DFT results

The reaction GeH3SiH3(g) + H* → SiH3* + GeH4(g) (exchange with a surface group; the molecule's Si atom gives one of its own H atoms to the leaving group, and takes the surface's) at a surface Ge atom next to Si on hydrogen-covered Si(001) with a (2×1) reconstruction (2.36 nm² cell) was studied in r²SCAN+rVV10, where its TS bond length of the new Si-Ge bond equals 3.61 Å, its TS bond length of the new Si-H bond equals 2.23 Å, its TS bond length of the new H-Ge bond equals 1.73 Å, its TS bond length of the scissile Si-Ge bond equals 2.84 Å, its TS bond length of the scissile Si-H bond equals 1.62 Å and its TS bond length of the scissile Ge-H bond equals 1.57 Å.